{"compound": "C₄H₈Li₂O₈", "space_group": "P-1, #2", "method": "r²SCAN+rVV10", "second-order elastic constant C44 [GPa]": 13.8, "second-order elastic constant C55 [GPa]": 25.5, "second-order elastic constant C66 [GPa]": 15.7, "second-order elastic constant C14 [GPa]": 3.9, "second-order elastic constant C15 [GPa]": -18.4, "second-order elastic constant C16 [GPa]": -5.9}